r2SCAN meta-GGA gives OsIr4Cu3 intermetallic [P-6m2, hexagonal] a bulk modulus of 276 GPa. r2SCAN+U+rVV10 gives VBr2 (vanadium bromide) [Fd-3m, cubic] a magnetization M of 0.00 μB per atom.